First-principles data

Crystal; Case; Functional; Remark; Largest spin moment on one atom [μB]
VPO₃; atomically thin sheet, two layers, parallel, O over a deeper O; LDA; doubtful: the run may have ended in a false, metastable or unconverged electronic or spin state; 0.000
CoBr₂; atomically thin sheet; HSEsol; -; 2.632